We ran r²SCAN-D4//ωB97X-D3(BJ) on the gas-phase ion-pair formation e⁻ + CF3CF2CHF2 → CHF2CFCF3⁺ + F⁻ + e⁻ (parent molecule: 1,1,1,2,2,3,3-heptafluoropropane) (remark: not checked against measurements) and found that its minimum energy thermochemically required for the reaction at 0 K is 11.31 eV.
We ran PBE0-D3(BJ)//ωB97X-D3(BJ) on the gas-phase dissociative electron attachment e⁻ + Sb(iPr)Cl2 → Sb(iPr)Cl⁻ + Cl (remark: not checked against measurements) and found that its minimum energy thermochemically required for the reaction at 0 K is 2.09 eV.
When an In atom (bonded to 6 O; 3.81 Å from the defect) at an O vacancy (charge +2; the missing O was bonded to 1 In and 2 Ga; nearest metals Ga at 1.7 Å, Ga at 2.1 Å, In at 2.8 Å, Zn at 3.0 Å and Ga at 3.4 Å) in amorphous multicomponent oxide with In, Ga and Zn cations in a mole ratio of 1:4:1 is calculated with HSE06 on r²SCAN geometries (remark: such values missed their lab check, which had only other elements; a learned potential made the glass), the indium-115 quadrupolar coupling C_Q is 258 MHz.
We ran RPBE//rev-vdW-DF2 on atomic I adsorbed on Al-terminated Al3Ti(110) (remark: the same calculation in rev-vdW-DF2 missed its lab check) and found that its E_ads (negative if bound) is -2.30 eV and its energy of formation from HI(g) and H₂(g) is -1.27 eV.
We ran transition-state theory on r²SCAN+rVV10 on tricarbonyl(cycloheptatriene)molybdenum adsorbed on a full inhibitor layer of butylphosphonic acid (bound by BuPO3H2 + OH* → PC4H10O3* + H2O; 3.4 per nm²) on amorphous SiO2 with 4.1 OH per nm² (1.45 nm² cell, gas at 10 Pa) (remark: not checked against measurements; one patch of a glass that a learned potential made; the slab has a lower form; with estimated vibrations) and found that its base-10 logarithm of the equilibrium fractional coverage of the intact adsorbate at 250 °C, without reactions is -8.6.
When layered hexagonal (held flat) Al0.67Sc0.33N with B on 8.33% of the cation sites (clamped to the wurtzite phase's (0001) plane at -3% biaxial strain, one quasi-random Al28Sc16B4N48 cell) is calculated with HSE06 on r²SCAN+rVV10 geometries (remark: not checked against measurements), the total energy difference with respect to the wurtzite-phase film is 309.2 meV per formula unit.
When Ni adatom on free-standing monovacancy graphene (one C atom missing) (where it lands, in a periodic sheet of 71 atoms) is calculated with r²SCAN+rVV10, the adatom-side work function is 4.00 eV.
When the reaction Si2H6(g) → Si2H5* + H* (dissociative adsorption) at the two atoms of one dimer (bare Ge and bare Ge) on otherwise H-covered Ge(001)-2×1 (2.56 nm² cell) is calculated with transition-state theory on RPBE//r²SCAN+rVV10 (remark: r2SCAN+rVV10 missed its lab check on barriers), the log10 r (r in s⁻¹ per free site), from the gas phase at 1 Torr and 300 °C is -4.6, the log10 r (r in s⁻¹ per free site), from the gas phase at 1 Torr and 400 °C is -3.7 and the log10 r (r in s⁻¹ per free site), from the gas phase at 1 Torr and 500 °C is -2.9.
When the gas-phase electron-impact dissociative ionization e + ZnCl(O₂CH) → Zn(O₂CH)⁺ + Cl + 2e is calculated with r²SCAN-D4//ωB97X-D3(BJ) (remark: not checked against measurements), the minimum energy thermochemically required for the reaction at 0 K is 12.79 eV.
When the gas-phase ion-pair formation e⁻ + Ir(MeCp)(cod) → Ir(MeCp)⁻ + cod⁺ + e⁻ (cod: 1,5-cyclooctadiene) is calculated with r²SCAN-D4//ωB97X-D3(BJ) (remark: not checked against measurements), the minimum energy thermochemically required for the reaction at 0 K is 12.36 eV.
When the reaction TiCpN* → TiN* + (Cp)* on N/Ti-terminated TiN(100) is calculated with harmonic transition-state theory on r²SCAN+rVV10//rev-vdW-DF2 (remark: the same calculation in rev-vdW-DF2 missed its lab check on barriers), the log10 k_fwd (s⁻¹) at 200 °C is -5.0, the log10 k_fwd (s⁻¹) at 300 °C is -1.8, the log10 k_fwd (s⁻¹) at 400 °C is 0.4 and the 300 °C reverse rate constant per site at unit coverages, log10(k/s⁻¹) is 12.2.
We ran transition-state theory on optB88-vdW//r²SCAN+rVV10 on the reaction Hf(NMe2)4 → C8H23HfN4* + H* (by C-H scission; Hf(NMe2)4 = tetrakis(dimethylamido)hafnium) at a full inhibitor layer of butanethiol (bound by BuSH → C4H9S* + ½ H2; 5.9 per nm²), less one molecule per cell, on clean (110) surface of molybdenum (1.54 nm² cell, gas at 10 Pa) (remark: not checked against measurements; a higher saddle may lie on the way; a product has no bond to the surface, and might desorb; an unconfirmed saddle; with estimated vibrations) and found that its decadic logarithm of the reverse reaction rate constant, k in s⁻¹, at 250 °C is -2.9.
We ran r2SCAN on the Hg_Zr defect in monoclinic ZrO₂ (P2₁/c) (net spin 1 μB at charge -3 and 0 μB at charge -4) (remark: one charge is never the lowest (negative U); it has rearranged away from the named sites; such barriers missed their lab check, and real ones can be far lower) and found that its classical electron capture barrier at charge -3 from the configuration coordinate diagram is 0.00 eV and its Marcus electron-capture barrier, q = -3 is 0.00 eV.
When the product complex of the gas-phase abstraction TiCl4 + SiCl3 → TiCl3 + SiCl4 (doublet) is calculated with ωB97M-V//ωB97X-D3(BJ) (remark: not checked against measurements), the enthalpy relative to the separated reactants at 298 K is -140.7 kJ/mol.
When the P_O defect in o-HfO₂ (Pca2₁) (on the 4a site with 3 Hf + 1 O neighbours at a mean 2.21 Å) is calculated with G₀W₀@r²SCAN + r²SCAN relaxation energies (remark: a charge may not be stable; the host's gap may be too narrow; not converged with the cell's size; not checked against measurements), the (+/0) donor level above the valence band is 3.48 eV and the (0/-) acceptor level above the valence band is 3.38 eV.
We ran HSE06 on r²SCAN geometries on an O atom (neighbours Ga at 1.87 Å (which has 3 O), In at 2.11 Å (4 O), In at 2.22 Å (4 O); 2.26 Å from the defect) at an O vacancy holding one H (charge +1; as H on metal; the missing O was bonded to 1 In, 1 Ga and 1 Zn; nearest metals Ga at 1.6 Å, Zn at 2.1 Å, In at 2.5 Å, Zn at 3.0 Å and In at 3.6 Å) in amorphous InGaZnO4 of low density (5.24 g/cm³) (remark: such values missed their lab check; a learned potential made the glass; the sign means little, as η is near 1) and found that its C_Q (e²qQ/h) of ¹⁷O is -3.88 MHz and its quadrupole asymmetry parameter η is 0.96.